Calculated properties

When AgCuFeCrO4 (Pmc21) is calculated with r2SCAN+U, the V/N is 11.7 Å³/atom.

We ran PBEsol+DMFT at 600 K with a fixed double counting on Ti5Co2NiC5 (Pmma) (double counting: fixed, bands: pbesol, kelvin: 600) and found that its magnetic-ion character at the poorer band edge in DMFT, set to 0 if gapless or if a wide band determines the gap is 0.00 %.

We ran r²SCAN on LiMgCo3Sn3 (P-3m1) and found that its energy relative to the most stable decomposition products is 125 meV/atom and its DOS(EF) is 0.41 per eV per atom.

When V12Fe5B2 (Amm2) is calculated with r²SCAN, the crystallographic density Dx is 6.65 g/cm³, the energy relative to the most stable decomposition products is 17 meV/atom, the cohesion energy is 5.09 eV per atom and the DOS(EF) is 0.53 per eV per atom.

We ran GW (G0W0 from HSE06) on B2S3 (C2) (start: HSE06) and found that its calculated electronic band gap is 4.81 eV. Measurements on B2S3 (phase not stated) find a band gap of 3.7 eV.

We ran r2SCAN+rVV10 on Nb2SiO7 (P42/mcm) and found that its ΔEf is -2.88 eV per atom.

When TcO2 (P42/mnm) is calculated with r²SCAN, the V/N is 11.1 Å³/atom.

We ran a photovoltaic cell's simulation (drift-diffusion, with HSE06's gap and AMSET on r2SCAN's bands) on chalcopyrite CuGaS2 (I-42d) (light: 520, lifetime: 1, gap: HSE06, bands: semilocal) and found that its PCE under a 520 nm laser is 59.2 %, its open-circuit voltage under 520 nm laser illumination is 1.68 V, its Jsc/Pin (520 nm laser) is 412 mA/W and its PV cell fill factor under monochromatic laser light at 520 nm is 85 %.

When Ac4Ni4Hf3Sn4F8 (P-3m1) is calculated with HSE06, the V/N is 18.6 Å³/atom.

We ran PBEsol+DMFT at 600 K with a fixed double counting, paramagnetic on Mo2AlC MAX phase and found that its charge gap of the paramagnetic DMFT solution is 0.0 eV, its mass renormalisation factor within DMFT is 1.12, its linear specific-heat coefficient γ (DMFT, per f.u.) is 5.0 mJ/(mol K²), its maximum instantaneous local moment along a single axis (DMFT) is 1.75 μB and its DMFT long-time local moment along one axis in the paramagnetic state, maximum over sites is 0.07 μB.

We ran r2SCAN+rVV10 on Ni2TeS2 (P1) and found that its ΔEf is -0.38 eV per atom.

We ran HSEsol on LiGaSiSe4 (I-4) and found that its calculated smallest direct gap is 3.79 eV, its calculated electronic band gap Eg with SOC included is 3.67 eV, its crystallographic density Dx is 4.14 g/cm³ and its energy relative to the most stable decomposition products is 5 meV/atom.

When HfCo3 (R-3m) is calculated with PBEsol, the PBEsol saturation magnetization μ_0M_s is 0.63 T.

When AgInS2 (R3m) is calculated with HSE06, the calculated electronic band gap is 1.51 eV. In the lab, AgInS2 (chalcopyrite, I-42d) shows a band gap of 1.9 eV (direct, at unspecified low temperature, electroreflectance).

When BeMnAl2O6 (I41/amd) is calculated with HSE06, the E (HSE06) is 311 GPa, the modulus of rigidity from HSE06 is 128 GPa, the Heyd–Scuseria–Ernzerhof (HSE06) bulk modulus B is 182 GPa and the E/ρ is 77.8 GPa cm³/g.

We ran r²SCAN on BeW2CN2 (R3m) and found that its net magnetic moment μ is 0.00 μB/atom.

We ran r²SCAN on Be11CN6 (R3) and found that its crystallographic density Dx is 2.67 g/cm³, its energy relative to the most stable decomposition products is 56 meV/atom and its cohesion energy is 5.35 eV per atom.

When CoTiN (P4/nmm) is calculated with PBEsol, the crystallographic density Dx is 6.72 g/cm³ and the DOS(EF) is 0.46 per eV per atom.

When Nb2Si (I4/mcm) is calculated with r²SCAN, the V/N is 16.3 Å³/atom.

When FePtSi2 (Pmc21) is calculated with r²SCAN, the ΔEf is -0.45 eV per atom.

When MoGe3P5 (P21/m) is calculated with r2SCAN+rVV10, the ΔEf is -0.11 eV per atom.

When HfP2Se6 (P42/m) is calculated with r2SCAN+rVV10, the net magnetic moment μ is 0.00 μB/atom.

When BiPd2ZrS6 (Pm) is calculated with r2SCAN+rVV10, the calculated smallest direct gap is 0.65 eV.

When AgGaS2 (I4/mcm) is calculated with HSE06, the calculated electronic band gap is 0.98 eV. Experiment gives AgGaS2 (chalcopyrite, I-42d) a band gap of 2.7 eV (298 K).

When BiIr2O7 (Aea2) is calculated with r2SCAN+rVV10, the crystallographic density Dx is 9.16 g/cm³, the energy relative to the most stable decomposition products is 31 meV/atom, the cohesion energy is 4.70 eV per atom and the DOS(EF) is 0.34 per eV per atom.

We ran r2SCAN+DMFT at 600 K with a fixed double counting on Co4RhPt3 (P4/mmm) (double counting: fixed, bands: r2scan, kelvin: 600) and found that its magnetic-ion character at the poorer band edge in DMFT, set to 0 if gapless or if a wide band determines the gap is 0.00 %.

We ran r²SCAN on YB3C3 (Pm-3n) and found that its V/N is 7.9 Å³/atom.

We ran r²SCAN on Zr5B4 (Pmmm) and found that its net magnetic moment μ is 0.00 μB/atom.

When NiFeHfO5 (Pbam) is calculated with r2SCAN+U, the net magnetic moment μ is 0.00 μB/atom.

When ordered Na0.5Li0.5TiHF6 (C2/c) is calculated with HSE06, the calculated smallest direct gap is 6.87 eV.

When Cr2GeO6 (P42/mnm) is calculated with r2SCAN+U, the G is 124 GPa and the tensile modulus is 320 GPa.

We ran r²SCAN on BaLaO2 (Pm) and found that its calculated electronic band gap is 0.00 eV.